[DFT-r2SCAN] NiAl [Pm-3m, No. 221], Mn substituting for Al at the (112) antiphase boundary, with a shift of 1/2[11-1] (remark: not checked against measurements; this method probably overstates the magnetism): segregation energy at the site closest to the fault plane (negative = bound) = -0.239 eV
[RPBE on rescaled rev-vdW-DF2 geometries] substitutional H on the Si site 3.1 Å below the Ni-terminated δ-Ni2Si(100) surface, axes b < a < c, H sits at the side of the vacancy, whose formation is included (remark: the same calculation in rev-vdW-DF2 missed its lab check on pure metals): segregation energy ΔE_seg referenced to a like site 3.5 Å beneath the surface (negative values favour this site) = 0.27 eV
[rev-vdW-DF2] In_Ta defect at a depth of 0.6 Å in N-terminated ε-TaN(10-11), In relaxes off the site (remark: this method missed its lab check on pure metals; reference state: metastable, as a structure with a displaced host atom lies lower): segregation energy ΔE_seg referenced to a like site 3.7 Å beneath the surface (negative values favour this site) = -4.00 eV
[PBEsol on r2SCAN geometries] TiN [Fm-3m, No. 225], substitutional Mn on the Ti site at the coherent (111) twin boundary with the mirror plane on the cation layer (remark: not checked against measurements): segregation energy at the site closest to the fault plane (negative = bound) = 0.092 eV, E_seg at the most stable site near the fault, negative for binding = 0.001 eV
[r2SCAN+rVV10 on rescaled rev-vdW-DF2 geometries] CoSi(100) slab with one Pd atom substituted at the Si site 3.0 Å below its Co/Si-terminated surface (remark: the same calculation in rev-vdW-DF2 missed its lab check on pure metals; the slab may have a lower magnetic state): segregation energy ΔE_seg referenced to a like site 4.4 Å beneath the surface (negative values favour this site) = -0.04 eV
[DFT-r2SCAN] Ti [P6_3/mmc, No. 194], (0001) intrinsic stacking fault of type I2 with an He interstitial (remark: not checked against measurements): ΔE_seg, most favourable site in the fault, negative values favouring segregation = -0.507 eV
[RPBE on r2SCAN geometries] ZrN [Fm-3m, No. 225], substitutional Hf on the Zr site at the coherent (111) twin boundary with the mirror plane on the cation layer (remark: not checked against measurements): segregation energy at the site closest to the fault plane (negative = bound) = 0.084 eV, E_seg at the most stable site near the fault, negative for binding = -0.053 eV